Formula, Space group, System, Method, DOS near EF (about ±0.4 eV) [states/eV per atom]
Bi5S8, F-43m, "neutral S vacancy (4-fold site), 26-atom cell", DFT (PBEsol), 0.027